Calculated properties

With r2SCAN+rVV10, we obtain for In2ZnSe2S2 [#1] a bulk modulus B of 40 GPa.
With r2SCAN+U+rVV10, we obtain for TiSrTlBr6 [#9] a magnetization M of 0.11 μB/atom.
Calculations on AlRuTi6 [#12] with r2SCAN yield a Ti 3d electron count per atom (filled states) of 2.9, a titanium 3d band centre (filled states only, Fermi level at zero) of -1.44 eV, a Ru 4d electron count per atom (filled states) of 7.4, a ruthenium 4d band centre (filled states only, Fermi level at zero) of -3.04 eV, an Al 3p electron count per atom (filled states) of 2.6 and an aluminum 3p band centre (filled states only, Fermi level at zero) of -2.80 eV.
Calculations on Pd3Y2Ge2 [#12] with r2SCAN yield an electronic density of states at the Fermi level N(EF) of 0.46 per eV per atom.